Task: estimate the MACE-MPA-0 (machine-learned potential) result for tetragonal Pt2AuZn3 [P4/mmm] (at 3 GPa).
Answer: minimum optical phonon frequency ω_min at the Γ point (imaginary modes negative) 48.63 1/cm

Task: estimate the PET-OMAD-S+D3(BJ) (machine-learned potential) result for tetragonal RbKO [P42/mmc].
Answer: minimum optical phonon frequency ω_min at the Γ point (imaginary modes negative) 41.91 1/cm

Task: estimate the HISS+SOC result for tetragonal VPd2Au [P4/mmm].
Answer: minimum optical phonon frequency ω_min at the Γ point (imaginary modes negative) 75.74 1/cm

Q: What does hybrid DFT (HSE06) give for monoclinic Ti2MoC [C2/m] (on the lattice of Ti2NbC)?
A: The minimum optical phonon frequency ω_min at the Γ point (imaginary modes negative) is 92.10 1/cm.

Task: estimate the hybrid DFT (HSE06) result for tetragonal Ti3Pt2Si [P4/mmm].
Answer: minimum optical phonon frequency ω_min at the Γ point (imaginary modes negative) 63.37 1/cm

Q: What does MEAM (force field) give for L12 TiCo3 [Pm-3m] (-2.4% biaxial strain in the (110) plane)?
A: The minimum optical phonon frequency ω_min at the Γ point (imaginary modes negative) is 170.7 1/cm.

Task: estimate the DFT (PBEsol) result for orthorhombic TaVSn [Imma].
Answer: minimum optical phonon frequency ω_min at the Γ point (imaginary modes negative) 30.27 1/cm, λ 0.622 and conduction-electron mean free path at room temperature 2.292 nm

Task: estimate the r2SCAN+D3(BJ) result for monoclinic TaNb2Te6H3 [Cm].
Answer: minimum optical phonon frequency ω_min at the Γ point (imaginary modes negative) 105.6 1/cm

Q: What does DFT (PBEsol) give for MgTiRhIn [F-43m] (on the lattice of MgTiRhAl)?
A: The minimum optical phonon frequency ω_min at the Γ point (imaginary modes negative) is 194.9 1/cm, the mean electronic dielectric constant ε_∞ is 22.80, the polarization-averaged long-wavelength refractive index is 4.775 and the linear birefringence (e-ray index minus o-ray index) is 0.000.

Q: What does DFT (PBEsol) give for triclinic CsGaTe2 [P-1]?
A: The minimum optical phonon frequency ω_min at the Γ point (imaginary modes negative) is 16.56 1/cm, the mean electronic dielectric constant ε_∞ is 5.718 and the polarization-averaged long-wavelength refractive index is 2.391.

Task: estimate the MACE-MPA-0 (machine-learned potential) result for monoclinic Sr2LaTaO6 [C2/m].
Answer: minimum optical phonon frequency ω_min at the Γ point (imaginary modes negative) 41.29 1/cm

Task: estimate the HSE06+D3 result for InSCl [P21/m].
Answer: minimum optical phonon frequency ω_min at the Γ point (imaginary modes negative) 44.69 1/cm